Calculated properties

Within HSE06, Nᵢ migration in ZrSiO₄ (zirconium orthosilicate) in #141 (path: the lowest for long-range travel, charge -3) (remark: a rival form or path lies close; not checked against measurements) is found to have a minimum eigenvalue of ΔPij = Pij(saddle) − ⟨Pij(ground state)⟩, averaged over orientations, P being the elastic dipole tensor (positive for expansion) of -11.4 eV, a middle eigenvalue of ΔP = P_saddle − ⟨P_ground state⟩, with ⟨ ⟩ the average over orientations (positive for lattice expansion) of -8.0 eV and a largest eigenvalue of ΔPij = Pij(saddle) − ⟨Pij(ground state)⟩ averaged over orientations (positive for lattice expansion) of 0.1 eV.
A pair made of Ti replacing Si and a N vacancy (TiSi–VN) in β-trisilicon tetranitride (N sublattice position coordinated by 3 Si atoms, mean separation 1.73 Å, total spin magnetization 1 μB (charge state 0), 0 μB (charge state -1)) was studied in r2SCAN (remark: such barriers missed their lab check, and real ones can be far lower), where its classical activation energy for electron capture at charge 0, from the CC diagram equals 1.20 eV, its electron capture barrier from Marcus theory (initial charge state 0) equals 1.20 eV, its height of the crossing point above the initial-state minimum in the configuration coordinate diagram, hole capture at q = -1 equals 0.90 eV and its activation barrier for capture of a hole at charge -1, Marcus model equals 0.71 eV.
An ordered monolayer of the carboxylic acid C12H25NO2 (R-COOH → RCOO* + ½ H2, R = 11-aminoundecyl) on clean Au(111) single-crystal surface (surface density 3.92 molecules per nm², 2 in each cell) was studied in optB88-vdW on rev-vdW-DF2 geometries (remark: not checked against measurements; noisy by about 0.05 eV; without the herringbone reconstruction), where its Φ_bare equals 5.50 eV.
A pair made of C replacing Si and Zr replacing Si (CSi–ZrSi) in quartz (silicon dioxide) in #154 (charge -1, spin 1/2, about C1 symmetry, nucleus: O with 2 Si at 1.60 Å, 2.72 Å from the atom with the most spin) was studied in r2SCAN on HSE06 geometries (remark: a lower, rearranged state exists), where its ¹⁷O quadrupole coupling constant equals -5.07 MHz and its spin-up minus spin-down electron count in the atom's Voronoi cell equals 0.023 electrons.